{"formula": "amorphous SiO2 surface model (OH coverage = 4.1 nm⁻²)", "case": "band of the O-H stretch of hydrogen-bonded OH bonded to Si (one mode per cell) at the reacting site before the step O-H* + O-MoCl4* → (O)2MoCl3* + HCl (earlier: MoCl5 binds at O-H and loses Cl as HCl), cell covering 1.5 square nanometres", "xc": "rev-vdW-DF2", "remark": "not checked against measurements; one small patch, and a learned potential made the glass", "out-of-plane IR intensity per cell [km/mol]": 4.7}
{"formula": "MeSH adsorbed on fluorinated monoclinic HfO2(-111), with 18.3 F per nm²", "case": "coverage 0.76 × 10¹⁴ cm⁻², molecular state", "xc": "r2SCAN+rVV10 in VASP", "remark": "not checked against measurements; the surface is metastable, as it has a lower form; a bond of the surface opens", "adsorption energy, defined as E(adsorbate/surface) − E(surface) − E(free adsorbate) [eV]": -0.95}
{"formula": "polar o-ZrO2 with 6.25% of the cations replaced by Al and 1.56% of the O sites left vacant as compensation", "case": "(111) epitaxial film, -1% biaxial strain, alloy modeled by one Zr30Al2O63 SQS, polarization reversal of 32 formula units along the lowest path found without constraints", "xc": "r2SCAN+rVV10", "remark": "not checked against measurements; the polar phase is strongly distorted", "switching barrier Eb [meV per formula unit]": 16.8}
{"formula": "wurtzite GaN with Be on 16.7% of the cation sites and Ti on 16.7% of the cation sites", "case": "stress-free, one quasi-random Ga32Be8Ti8N48 cell, single domain", "xc": "LDA", "remark": "not checked against measurements", "piezoelectric tensor element e33 [C/m2]": 1.40, "piezoelectric tensor element e31 [C/m2]": -0.40, "piezoelectric tensor element e15 [C/m2]": -0.18, "e31,f [C/m2]": -0.93}
{"formula": "clean W(110)", "case": "reaction SiH(NMe2)3 → Si(NMe2)3* + H* (SiH(NMe2)3 = tris(dimethylamino)silane) at a full inhibitor layer of (dimethylamino)trimethylsilane (bound by SiMe3(NMe2) → SiC5H14N* + ½ H2; 2.0 per nm²), surface cell area 1.48 nm², p = 10 Pa", "xc": "transition-state theory on optB88-vdW//r2SCAN+rVV10", "remark": "not checked against measurements; from a constrained structure, not a true saddle; with estimated vibrations", "Arrhenius activation energy of the surface reaction starting from the adsorbed state at 250 °C [eV]": 1.79, "log10[k(250 °C)/s⁻¹] for the adsorbed precursor state reacting": -7.0, "log10 of the reaction probability at 250 °C": -18.1}
{"formula": "BN", "sg": "F-43m", "case": "H-on-N substitution, q = +1, 1 unpaired spin", "xc": "HSE06", "remark": "from a small supercell, whose images affect the defect strongly", "smallest eigenvalue of the on-site force-constant matrix of H [eV/Å²]": 4.1, "H self-force constant in the principal direction of intermediate stiffness [eV/Å²]": 4.2, "on-site spring constant k_max of hydrogen in the direction of greatest stiffness [eV/Å²]": 16.8}
{"formula": "O–H bond scission in adsorbed OH on Rh(111) with an O precoverage of 9.9 × 10^14 cm⁻²", "case": "1.01 nm² of surface per periodic cell", "xc": "harmonic transition-state theory on RPBE//rev-vdW-DF2", "remark": "the layer rearranges into a higher form than its reference, and a lower one may exist; the search may have missed a lower arrangement of the layer; the products may have a lower form, or attract", "base-10 logarithm of the per-site reverse rate constant in s⁻¹ at 300 °C and unit coverages": 8.5}
{"formula": "3C-SiC (space group F-43m) doped with 1.8×10²¹ cm⁻³ Sn occupying 3.7% of the C sites", "case": "neutral dopants arranged periodically, fixed undoped r2SCAN cell, without spin-orbit interaction", "xc": "r2SCAN", "remark": "not checked against measurements", "impurity scattering potential for electrons (rms matrix element times cell volume) at q = 0.96 Å⁻¹ and 0.89 eV from the conduction band edge [eV Å³]": 100}
{"formula": "clean Pt(111)", "case": "one impact of a neutral 14.3 eV Xe atom, 45° off normal, 0 K slab, initial line of flight 0.44 and 1.89 Å from two Pt atoms of the top layer, depth z positive into the slab from the outermost host atom", "xc": "r2SCAN molecular dynamics", "remark": "one trajectory, not a mean", "slab KE at t = 91.1 fs [eV]": 1.63, "slab KE at t = 95.2 fs [eV]": 2.85, "slab KE at t = 142.1 fs [eV]": 4.25, "slab KE at t = 165.1 fs [eV]": 4.12, "slab KE at t = 188 fs [eV]": 3.05, "slab KE at t = 233.9 fs [eV]": 2.07}
{"formula": "an adatom of In on free-standing monolayer 1T-PtSe2", "xc": "r2SCAN+rVV10", "remark": "not checked against measurements", "binding energy of the free neutral atom to the sheet (positive if bound) [eV]": 1.78}
{"formula": "gaseous InMe2(NHtBu)", "case": "name: (tert-butylamido)dimethylindium", "xc": "ωB97M-V//ωB97X-D3(BJ)", "In 5p AO contribution to the excess-electron MO (optimized anion) [%]": 41, "In 5s AO contribution to the excess-electron MO (optimized anion) [%]": 21, "C 2p AO contribution to the excess-electron MO (optimized anion) [%]": 10, "N 2p AO contribution to the excess-electron MO (optimized anion) [%]": 8, "H 1s AO contribution to the excess-electron MO (optimized anion) [%]": 5, "excess-electron MO fraction outside the free atoms' occupied AO shells (optimized anion) [%]": 11}
{"formula": "Ta2N", "sg": "P-31m", "case": "vacancy-mediated Ti diffusion, Ta-substitutional, in a pair with V_Ta, rich limits at Δμi = 0 or zero vacancy formation energy, whichever is reached first, without other compounds", "xc": "r2SCAN", "remark": "this method missed its lab check; diffusion in real samples may be far faster", "activation energy of diffusion with equilibrium vacancies, Ta-rich [eV]": 6.12, "activation energy of diffusion with equilibrium vacancies, N-rich [eV]": 4.58}
{"formula": "the aqueous cleavage of the Si-Cl bond of SiCl2(OH)-Cl by F⁻", "case": "3 further explicit waters, etchant at 1 mol/L, associative path", "xc": "PBE0-D3(BJ)/SMD//B3LYP-D4", "remark": "this method missed its lab check", "Gibbs energy of activation at 25 °C taken as the largest increase from the reactants or any preceding minimum [kJ/mol]": 39.5, "log10 of the Eyring rate constant per bond (s⁻¹) at 25 °C and 1 M etchant": 5.9}
{"formula": "clean Ru(0001)", "case": "reaction Ta(NtBu)(NMe2)3 → Ta(NtBu)(NMe2)2* + NMe2* (Ta(NtBu)(NMe2)3 = (tert-butylimido)tris(dimethylamido)tantalum) at a full inhibitor layer of (dimethylamino)trimethylsilane (bound by SiMe3(NMe2) → SiC5H14N* + ½ H2; 1.9 per nm²), less one molecule per cell,, surface cell area 1.57 nm², p = 10 Pa", "xc": "transition-state theory on r2SCAN+rVV10", "remark": "not checked against measurements; an unconfirmed saddle; the product can fall back, so it assumes a further step that takes 1 s; with estimated vibrations", "log10 of the net turnover frequency in s⁻¹ at 150 °C, neglecting competing reactions": -1.1, "log10 of the net turnover frequency in s⁻¹ at 250 °C, neglecting competing reactions": -0.8, "log10 of the net turnover frequency in s⁻¹ at 350 °C, neglecting competing reactions": -0.6}
{"formula": "oxygen vacancy occupied by one hydrogen atom in amorphous InGaZnO4 (quench rate 3 K/ps)", "xc": "HSE06 (relaxed in HSE06)", "remark": "a learned potential made the glass; not checked against measurements", "SD over sites of the vacancy-filling reaction energy per H atom, H2 gas as source, charge 0 before and +1 after filling, EF = E_CBM [eV]": 0.38, "SD over sites of the vacancy-filling reaction energy per H atom, H2 gas as source, charge +2 before and +1 after filling, EF = E_CBM [eV]": 0.62}
{"formula": "Cr(C6H6)2 in the solid state", "case": "molecular crystal, space group Pa-3, 4 formula units per primitive cell", "xc": "rev-vdW-DF2", "remark": "this method missed its lab check on differences between like compounds; probably too high, as the crystal has no thermal expansion or disorder", "entropy change on sublimation at 298 K and 1 bar [J/(mol K)]": 169}
{"formula": "gas-phase reaction TiCl3(NEtMe) → TiCl2(NEtMe) + Cl", "xc": "a collision-limit estimate on CCSD(T)//PBE0-D3(BJ)", "remark": "not checked against measurements", "upper limit of log10 k∞ (k∞ in s⁻¹) at 200 °C": -27.8, "upper limit of log10 k∞ (k∞ in s⁻¹) at 300 °C": -19.9, "upper limit of log10 k∞ (k∞ in s⁻¹) at 400 °C": -14.4}
{"formula": "extra lanthanum atom in amorphous SiO2 with an OH content of one group per six Si atoms", "case": "charge state +1, averaged over cells", "xc": "DD-PBE0 on r2SCAN geometries", "remark": "not checked against measurements; the glass is a bond-switching model; a saddle is unconfirmed; a lower path may be missing", "barrier to diffuse 10 Å from its lowest-energy site [eV]": 5.45}
{"formula": "gaseous BrO2", "case": "name: bromine dioxide", "xc": "binary-encounter-Bethe (BEB) theory on Hartree-Fock orbitals with an ωB97M-V threshold", "remark": "not checked against measurements; its ionization threshold is unsure", "kiz (Maxwellian, Te = 2 eV) [m³/s]": 5.6e-17, "kiz (Maxwellian, Te = 3 eV) [m³/s]": 5.8e-16, "kiz (Maxwellian, Te = 5 eV) [m³/s]": 4.8e-15, "kiz (Maxwellian, Te = 10 eV) [m³/s]": 3e-14}
{"formula": "Mo(110) bearing 0.9 terrace Br per nm²", "case": "etch step *Mo + *Br → MoBr(g) (the Mo is an adatom, and takes Br from the terrace), simulation cell with a 1.12 nm² cross-section parallel to the surface", "xc": "RPBE//r2SCAN+rVV10", "remark": "not checked against measurements", "ΔE to the adsorbed final state, prior to desorption [eV]": 0.46}
{"formula": "elementary step Ta(CH3O)3* + * → Ta(CH3O)2* + CH3O* on Si-terminated TaSi2(10-12)", "xc": "harmonic transition-state theory on RPBE//rev-vdW-DF2", "remark": "the surface itself rearranges; only an estimate, as no saddle converged", "decadic logarithm of the forward rate coefficient in s⁻¹ at 200 °C": 4.8, "decadic logarithm of the forward rate coefficient in s⁻¹ at 300 °C": 6.3, "decadic logarithm of the forward rate coefficient in s⁻¹ at 400 °C": 7.3, "base-10 logarithm of the per-site reverse rate constant in s⁻¹ at 300 °C and unit coverages": 1.1}
{"formula": "non-crystalline In–Ga–Zn oxide with [In]:[Ga]:[Zn] = 2:3:1", "case": "O atom (neighbours Zn at 1.92 Å (which has 4 O), Ga at 2.12 Å (4 O), In at 2.15 Å (6 O), In at 2.25 Å (6 O); 2.8 Å from the defect) at an O vacancy (charge +1; the missing O was bonded to 1 In and 2 Ga; nearest metals Ga at 1.9 Å, In at 2.6 Å, Ga at 2.8 Å, In at 3.2 Å and Ga at 3.5 Å)", "xc": "LAK on r2SCAN geometries", "remark": "not checked against measurements; a learned potential made the glass; it may ionize in a larger cell; this form is never the stable one in HSE06", "Fermi contact coupling A_iso of ¹⁷O [MHz]": -87.0, "¹⁷O HFC tensor principal value of least magnitude [MHz]": -81.0, "principal value of A(¹⁷O) with the second-largest magnitude [MHz]": -82.0, "largest-magnitude ¹⁷O A-tensor principal component [MHz]": -97.0}
{"formula": "calcium and titanium co-doped zinc blende GaN, 4.17 at.% Ca and 4.17 at.% Ti on the cation sublattice", "case": "fully relaxed, single Ga44Ca2Ti2N48 SQS", "xc": "LDA", "remark": "not checked against measurements", "lattice parameter a [Å]": 4.489}
{"formula": "non-crystalline In–Ga–Zn oxide with [In]:[Ga]:[Zn] = 2:1:2", "case": "In atom (bonded to 5 O; 3.73 Å from the defect) at an O vacancy holding one H (charge -1; as H on metal; the missing O was bonded to 3 In and 1 Ga; nearest metals Ga at 1.6 Å, In at 2.2 Å, In at 2.4 Å, In at 2.5 Å and Ga at 3.4 Å)", "xc": "r2SCAN", "remark": "not checked against measurements; a learned potential made the glass; it may ionize in a larger cell; metals trap two of the electrons, and in HSE06 such forms are almost never as stable as charge +1; includes a lasting rearrangement of the glass; without the cell's charged background, about 0.2 eV higher per unit of positive charge; with the core hole its sign may differ", "In 1s binding energy shift without final-state effects, relative to the In average in the defect-free film [eV]": -0.09, "initial-state chemical shift of the In 1s XPS binding energy from the same atom's defect-free value [eV]": -0.07}